First-principles data

Q: What does r2SCAN+rVV10 give for isolated K atom on a suspended pristine 1T-HfSe2 monolayer (at the highest point of the minimum-energy path through the sheet) (remark: the spin state depends on the k-mesh)?
A: The Hirshfeld atomic spin moment, K is 0.00 μB and the spin moment of the whole cell (N↑ − N↓) is 1 μB.

Task: estimate the r2SCAN meta-GGA result for an O atom (bonded to 1 In and 2 Ga; 2.94 Å from the defect) at interstitial H (charge -1; as a hydroxyl; nearest metals Ga at 2.4 Å, Ga at 2.5 Å, In at 2.7 Å, Ga at 2.8 Å and In at 3.0 Å) in amorphous In-Ga mixed oxide with a molar In-to-Ga ratio of 3:1 (remark: not checked against measurements; a learned potential made the glass; it may ionize in a larger cell; metals trap two of the electrons, and in HSE06 such forms are almost never as stable as charge +1; includes a lasting rearrangement of the glass; without the cell's charged background, about 0.2 eV higher per unit of positive charge; with the core hole its sign may differ).
Answer: O 1s XPS binding energy shift (initial-state approximation) referenced to the mean of all O sites in the defect-free film 0.01 eV and initial-state contribution to the O 1s binding energy shift, referenced to the same atom with no defect present -0.06 eV

Task: estimate the HSE06 on r2SCAN geometries result for an H atom (neighbours Zn at 1.65 Å (which has 3 O), Ga at 1.76 Å (3 O); nearest O at 2.73 and 2.75 Å; H at 2.27 Å) at an O vacancy holding two H (charge 0; as two H on metals; the missing O was bonded to 2 In, 1 Ga and 1 Zn; nearest metals Ga at 1.7 Å, Zn at 2.0 Å, In at 2.2 Å, In at 2.6 Å and Zn at 3.3 Å) in a-InGaZnO4 (cooling rate 3 K/ps) (remark: such values missed their lab check, which had only other elements; a learned potential made the glass).
Answer: ²H quadrupole coupling constant C_Q 0.059 MHz and electric field gradient asymmetry parameter 0.43

Task: estimate the r2SCAN + Boltzmann transport with a constant relaxation time result for rock salt yttrium monoselenide (at the r2SCAN equilibrium geometry) (remark: this method missed its lab check on Hall coefficients for a constant mean free path; the lattice has imaginary phonons at 295 K in one or more functionals).
Answer: ordinary Hall coefficient R0 in the weak-field limit at 295 K (negative for electron-like carriers) -2.40 ×10⁻¹⁰ m³/C

Task: estimate the r2SCAN+rVV10 result for a near-interfacial O-DB (backed by 2 Al, H added) in the amorphous Al2O3/1L-MoS2 stack (1.8 Å into the a-Al2O3 from interface 1) (remark: one site in one model; a lower structure may be missing; not checked against measurements).
Answer: binding energy (positive if bound) relative to interstitial H 6.5 Å into the amorphous Al2O3 (Fermi level at the VBM of monolayer MoS2) 1.19 eV, binding energy (positive if bound) relative to interstitial H 6.5 Å into the amorphous Al2O3 (Fermi level at mid-gap of monolayer MoS2) 1.19 eV and binding energy (positive if bound) relative to interstitial H 6.5 Å into the amorphous Al2O3 (Fermi level at the CBM of monolayer MoS2) 1.19 eV

Task: estimate the r2SCAN meta-GGA result for ScAuAl (P-62c) (r2SCAN structure).
Answer: average carrier speed at the Fermi level 4.39 ×10⁵ m/s

Task: estimate the r2SCAN meta-GGA result for an In atom (bonded to 6 O; 3.98 Å from the defect) at an O vacancy holding one H (charge +1; as H on metal; the missing O was bonded to 2 In and 1 Ga; nearest metals In at 2.0 Å, In at 2.2 Å, Ga at 2.9 Å, In at 3.3 Å and In at 3.9 Å) in amorphous InGaZnO_x (In/Ga/Zn molar ratio 4/1/1) (remark: such values missed their lab check, which had only other elements; a learned potential made the glass; includes a lasting rearrangement of the glass).
Answer: C_Q(¹¹⁵In) 244 MHz and electric field gradient asymmetry parameter 0.80

Task: estimate the rev-vdW-DF2 result for an ordered monolayer of the thiol C18H38S (R-SH → RS* + H*, R = octadecyl, H* on a surface anion) on bare anatase TiO2(101) (2.58 molecules per nm², 1 per cell) (remark: not checked against measurements; protons moved, so the layer isn't quite the equation's product).
Answer: energy of reaction per attached molecule starting from the unfunctionalised substrate and the gas (negative if downhill) -2.27 eV and area-normalized reaction energy with respect to the uncoated substrate and the vapor (negative values favorable) -5.9 eV/nm²

Q: What does PBEsol on r2SCAN+rVV10 geometries give for substitutional scandium at the Hf site in the 180° polarization domain wall lying on (100) in Pca2_1 Hf0.5Zr0.5O2 (with the tetragonal pattern reversed and the polar layers in register, cations ordered in planes that alternate along c, charge -1, defect at (0, 0, 0) of the non-polar parent's cell, one defect per 51 Å² of wall, wall moving with oxygen crossing the cation plane) (remark: not checked against measurements; uncorrected for its images' field, which can attract the wall)?
A: The easier-direction activation barrier for a domain-wall step across the defect is 0.029 eV, the activation energy for the domain wall to step through the defect (harder direction) is 0.177 eV, the overall barrier to wall passage through the defect, lower-barrier direction is 0.187 eV and the ΔE_barrier for the DW to pass the defect, overall, harder direction is 0.220 eV.

Q: What does r2SCAN+rVV10 give for an N atom (in C6H18HfN3; bonded to 2 C and Hf, and to Al of the surface) of the adsorbed product of the step Hf(NMe2)4 → Hf(NMe2)3* + NMe2* on clean (111) surface of aluminum (surface coverage 0.91 nm⁻²) (remark: the product may have lower forms)?
A: The shortest N–C bond length is 1.47 Å, the maximum N–C bond length is 1.48 Å, the N-Hf bond distance is 2.23 Å, the N–Al bond length to the surface is 2.04 Å and the height relative to the topmost heavy atom of the surface before adsorption is 2.5 Å.

Task: estimate the rev-vdW-DF2 result for SiHCl3/RuSi(110) (CsCl-type, Ru/Si-terminated) (remark: this method missed its lab check on binding energies; some starts fell apart, so it may be short-lived).
Answer: ΔG_ads (harmonic approximation, 200 °C, 10 Pa) 0.81 eV, ΔG_ads (harmonic approximation, 300 °C, 10 Pa) 1.04 eV and ΔG_ads (harmonic approximation, 400 °C, 10 Pa) 1.27 eV

Task: estimate the HSE06 hybrid DFT result for monoclinic P21/c HfO2 with 12.5% cation-site Lu doping and 3.12% of O sites vacant for charge compensation (zero stress, one Hf28Lu4O62 special quasirandom structure (SQS)) (remark: not checked against measurements).
Answer: calculated electronic band gap (counting any defect levels) 5.3 eV